a free-standing (111) film of 5 cation layers cut from non-polar orthorhombic (Pbcn) HfO2 (indexed on a 4.9 × 5.7 × 5.2 Å cell, with 2 × (O replaced by NH) on each face per 48 Å² cell) was studied in r2SCAN+rVV10 (remark: not checked against measurements; it may have no barrier to the lower form; only metastable), where its surface stress f along the 7.15 Å cell axis (f > 0 for tension) equals 2.06 N/m, its surface stress perpendicular to the 7.15 Å cell edge (tensile positive) equals 1.80 N/m and its unsigned shear surface stress along the cell's 7.15 Å side equals 1.71 N/m.